First-principles data

When Cs$_{2}$CO$_{3}$ [P2$_{1}$/c] (element: O) is calculated with r2SCAN, initial state alone, the average O 1s binding energy in the initial-state approximation is 527.04 eV and the maximum O 1s BE difference between sites (initial-state estimate) is 0.02 eV.